Compound, Symmetry, Functional, Calculated energy band gap [eV]
HfTiCBr2, P3m1, DFT-HSE06, 0.0